Within r²SCAN + a Boltzmann size-effect model, CaRh₂Ge₂ in #139 (single-crystalline, (100) top surface, I ∥ [010], specularity parameter p = 0 at all surfaces) (remark: not checked against measurements; its bulk resistivity comes from a calculation that missed its lab check) is found to have a thin-film resistivity at 295 K (5 nm thick) of 35.5 μΩ cm, a thin-film resistivity at 295 K (10 nm thick) of 26.3 μΩ cm and a thin-film resistivity at 295 K (20 nm thick) of 21.3 μΩ cm. D022 Al3Ta in I4/mmm (averaged over orientations, single crystal with fully diffuse surfaces, D022 structure) was studied in PBEsol + a Boltzmann size-effect model (remark: not checked against measurements; its bulk resistivity comes from a calculation that missed its lab check), where its thin-film resistivity at 295 K (5 nm thick) equals 77.1 μΩ cm, its thin-film resistivity at 295 K (10 nm thick) equals 52.9 μΩ cm, its thin-film resistivity at 295 K (20 nm thick) equals 39.1 μΩ cm and its thin-film resistivity at 295 K (50 nm thick) equals 29.6 μΩ cm. ScGe (scandium monogermanide) in #63 ((010) surface orientation, in-plane transport direction orthogonal to [001], no grain boundaries, purely diffuse surface scattering) was studied in r²SCAN + a Boltzmann size-effect model (remark: not checked against measurements; its bulk resistivity comes from a calculation that missed its lab check), where its thin-film resistivity at 295 K (5 nm thick) equals 102 μΩ cm, its thin-film resistivity at 295 K (10 nm thick) equals 84.2 μΩ cm and its thin-film resistivity at 295 K (20 nm thick) equals 74.1 μΩ cm. CaPt5 in P6/mmm (averaged over orientations, single crystal with fully diffuse surfaces) was studied in RPBE + a Boltzmann size-effect model (remark: not checked against measurements; its bulk resistivity comes from a calculation that missed its lab check), where its thin-film resistivity at 295 K (5 nm thick) equals 32.6 μΩ cm, its thin-film resistivity at 295 K (10 nm thick) equals 26.1 μΩ cm, its thin-film resistivity at 295 K (20 nm thick) equals 22.7 μΩ cm and its thin-film resistivity at 295 K (50 nm thick) equals 20.8 μΩ cm. Within r²SCAN + a Boltzmann size-effect model, Pd2B in Pnnm ((111) top surface, current in that plane and perpendicular to [10-1], single crystal with fully diffuse surfaces) (remark: not checked against measurements; its bulk resistivity comes from a calculation that missed its lab check) is found to have a thin-film resistivity at 295 K (5 nm thick) of 17.4 μΩ cm, a thin-film resistivity at 295 K (10 nm thick) of 13.9 μΩ cm and a thin-film resistivity at 295 K (20 nm thick) of 11.9 μΩ cm. Ca2Pd3Ge in R-3m ((0001) top surface, current in that plane and perpendicular to [11-20], single crystal with fully diffuse surfaces) was studied in r²SCAN + a Boltzmann size-effect model (remark: not checked against measurements; its bulk resistivity comes from a calculation that missed its lab check), where its thin-film resistivity at 295 K (5 nm thick) equals 40.8 μΩ cm, its thin-film resistivity at 295 K (10 nm thick) equals 30.1 μΩ cm and its thin-film resistivity at 295 K (20 nm thick) equals 24.0 μΩ cm. Cu3Au-type VIr₃ (orientation-averaged, single crystal, diffuse surface scattering (p = 0)) was studied in PBEsol + a Boltzmann size-effect model (remark: not checked against measurements; its bulk resistivity comes from a calculation that missed its lab check), where its thin-film resistivity at 295 K (5 nm thick) equals 21.1 μΩ cm, its thin-film resistivity at 295 K (10 nm thick) equals 16.2 μΩ cm, its thin-film resistivity at 295 K (20 nm thick) equals 13.6 μΩ cm and its thin-film resistivity at 295 K (50 nm thick) equals 12.0 μΩ cm. Ni3Sn in Pmmn ((011) top surface, current along [100], single crystal with fully diffuse surfaces, with the a axis shorter than b) was studied in r²SCAN + a Boltzmann size-effect model (remark: not checked against measurements; its bulk resistivity comes from a calculation that missed its lab check), where its thin-film resistivity at 295 K (5 nm thick) equals 14.7 μΩ cm, its thin-film resistivity at 295 K (10 nm thick) equals 10.9 μΩ cm and its thin-film resistivity at 295 K (20 nm thick) equals 8.81 μΩ cm. MgIn in #123 (orientation-averaged, single crystal, diffuse surface scattering (p = 0)) was studied in RPBE + a Boltzmann size-effect model (remark: not checked against measurements; its bulk resistivity comes from a calculation that missed its lab check), where its thin-film resistivity at 295 K (5 nm thick) equals 14.1 μΩ cm, its thin-film resistivity at 295 K (10 nm thick) equals 10.2 μΩ cm, its thin-film resistivity at 295 K (20 nm thick) equals 8.14 μΩ cm and its thin-film resistivity at 295 K (50 nm thick) equals 6.89 μΩ cm. Within r²SCAN + a Boltzmann size-effect model, cubic zirconium(III) nitride (single-crystalline, (111) top surface, I ∥ [10-1], specularity parameter p = 0 at all surfaces) (remark: not checked against measurements; its bulk resistivity comes from a calculation that missed its lab check; the phonons aren't converged) is found to have a thin-film resistivity at 295 K (5 nm thick) of 21.3 μΩ cm, a thin-film resistivity at 295 K (10 nm thick) of 17.5 μΩ cm and a thin-film resistivity at 295 K (20 nm thick) of 15.7 μΩ cm. Within r²SCAN + a Boltzmann size-effect model, C49 TiSi2 in Cmcm ((001) top surface, current in that plane and perpendicular to [100], single crystal with fully diffuse surfaces) (remark: not checked against measurements; its bulk resistivity comes from a calculation that missed its lab check) is found to have a thin-film resistivity at 295 K (5 nm thick) of 84.6 μΩ cm, a thin-film resistivity at 295 K (10 nm thick) of 62.9 μΩ cm and a thin-film resistivity at 295 K (20 nm thick) of 50.2 μΩ cm. Pd2Si in P-62m (averaged over orientations, single crystal with fully diffuse surfaces) was studied in r²SCAN + a Boltzmann size-effect model (remark: not checked against measurements; its bulk resistivity comes from a calculation that missed its lab check; the phonons aren't converged), where its thin-film resistivity at 295 K (5 nm thick) equals 41.1 μΩ cm, its thin-film resistivity at 295 K (10 nm thick) equals 31.9 μΩ cm, its thin-film resistivity at 295 K (20 nm thick) equals 27.0 μΩ cm and its thin-film resistivity at 295 K (50 nm thick) equals 24.2 μΩ cm.